[LDA] tetragonal ScLa (P4/nmm, no. 129): density of states within about 0.2 eV of the Fermi level = 1.782 states/eV per atom
[HSE06] hexagonal LaCd3Al2 (P6/mmm, no. 191): density of states within about 0.2 eV of the Fermi level = 0.506 states/eV per atom
[PBEsol] orthorhombic V5Al (Cmmm, no. 65), at 20 GPa: density of states within about 0.2 eV of the Fermi level = 0.955 states/eV per atom
[r²SCAN] LaRhAs (I41md), -2.25% biaxial strain in the (001) plane, other dimensions held: density of states within about 0.2 eV of the Fermi level = 0.500 states/eV per atom, energy relative to the unstrained cell = 16.55 meV/atom, mean in-plane stress, positive in tension = -5.643 GPa
[HSE12s] trigonal VTi2SiC4 (P3m1, no. 156), -1.5% uniaxial strain along [11-20]: density of states within about 0.2 eV of the Fermi level = 0.197 states/eV per atom, energy relative to the unstrained cell = 2.327 meV/atom, uniaxial stress, positive in tension = -4.272 GPa
[WC] rhombohedral MoCu4 (R-3m, no. 166), on the lattice of MoPd4: density of states within about 0.2 eV of the Fermi level = 0.585 states/eV per atom
[r²SCAN] tetragonal LaCd2HgSi (I4mm, no. 107): density of states within about 0.2 eV of the Fermi level = 0.258 states/eV per atom
[SOGGA11] TiCu2 (Cmcm): density of states within about 0.2 eV of the Fermi level = 0.678 states/eV per atom, energy relative to the P6/mmm structure = -2.33 meV/atom
[r2SCAN+SOC] tetragonal CaGaN (P42/mmc, no. 131): density of states within about 0.2 eV of the Fermi level = 0.317 states/eV per atom
[r2SCAN-L] orthorhombic Ca2Bi3 (Immm, no. 71): density of states within about 0.2 eV of the Fermi level = 0.435 states/eV per atom
[GAM] rhombohedral ordered Si0.5Ge0.5 (R3, no. 146): density of states within about 0.2 eV of the Fermi level = 0.070 states/eV per atom
[PBEsol+SOC] tetragonal WNi4 (I4/mmm, no. 139), on the lattice of WRh4: density of states within about 0.2 eV of the Fermi level = 1.770 states/eV per atom, largest spin moment on one atom = 0.654 μB, largest orbital moment on one atom, in size = 0.078 μB